Simulation summary

Sn2AsS in R-3m, compare: mixture; DFT (PBEsol); V_PBEsol 23.28 A^3/atom; E_f (PBEsol) -0.221 eV/atom